{"formula": "YHSe2", "sg": "P21/m", "case": "freestanding sheet, 1 layer", "xc": "HSE06+D3", "calculated energy gap [eV]": 2.7}
{"formula": "(100)-oriented MgCu2SiSe4 surface", "sg": "I-42m", "case": "8.5 Å film", "xc": "PBEsol", "remark": "doubtful: the cells may differ in a second way, such as a distortion that only some of them made, so their differences needn't come from the stated change", "calculated energy gap [eV]": 0.9}
{"formula": "TaRhCoZn", "sg": "F-43m", "case": "(110) surface, 4.2 Å film", "xc": "r²SCAN", "calculated energy gap [eV]": 0.0}
{"formula": "ordered Nb2Te2.5S0.5", "sg": "Cm", "xc": "SCAN+rVV10", "calculated energy gap [eV]": 0.0}
{"formula": "(11-20)-oriented Pt2Pd7 surface", "sg": "P-31m", "case": "4.8 Å film", "xc": "HISS", "calculated energy gap [eV]": 0.0}
{"formula": "NiBi2F8", "sg": "C2/m", "case": "sheet, 2 layers", "xc": "HISS", "remark": "not the ground state", "calculated energy gap [eV]": 6.4}
{"formula": "Ir4As4Te3Se", "sg": "R3", "xc": "HSE06", "calculated energy gap [eV]": 1.6}
{"formula": "(11-20)-oriented Be2Zr surface", "sg": "P6/mmm", "case": "9.5 Å film", "xc": "HSE06", "calculated energy gap [eV]": 0.0}
{"formula": "Sc4Ga2O", "case": "(100) film, about 8 Å thick (on the ordered crystal's own axes), with Y for the outermost Sc", "xc": "HISS", "calculated energy gap [eV]": 0.0}
{"formula": "(110)-oriented Ca5Zn4Ge surface", "sg": "P4/mmm", "case": "10.1 Å film", "xc": "HSEsol", "calculated energy gap [eV]": 0.0}
{"formula": "Fe2PdNi5", "sg": "Pbam", "xc": "PBEsol+DMFT", "calculated energy gap [eV]": 0.0}
{"formula": "MnAlB", "sg": "C2/m", "xc": "HSEsol", "calculated energy gap [eV]": 0.6}